Calculated properties

At the transition-state theory on ωB97M-V//r2SCAN+rVV10 level, the reaction C-H* + RuO4 → C-(RuO4·H)* at a full inhibitor layer of octylphosphonic acid (bound by OctPO3H2 + OH* → PC8H18O3* + H2O; 0.7 per nm²) on methylated amorphous SiO2 (a model of SiOCH), with 2.8 Si-CH3 and 1.4 OH per nm² (1.45 nm² cell, gas at 10 Pa) (remark: not checked against measurements; an unconfirmed saddle; one patch of a glass that a learned potential made; the slab may have a lower form; with estimated vibrations) shows a log10 of the rate constant from the adsorbed state in s⁻¹ at 250 °C of 0.9. According to LAK on r2SCAN geometries, an O atom (bonded to 1 In, 1 Ga and 1 Zn; 3.58 Å from the defect) at an O vacancy (charge 0; the missing O was bonded to 2 In and 2 Ga; nearest metals Ga at 1.7 Å, In at 1.8 Å, In at 2.4 Å, Ga at 2.5 Å and In at 3.3 Å) in a-InGaZnO4 at a low density of 5.53 g/cm³ (remark: such values missed their lab check; a learned potential made the glass) has a ¹⁷O quadrupolar coupling constant C_Q of 4.69 MHz.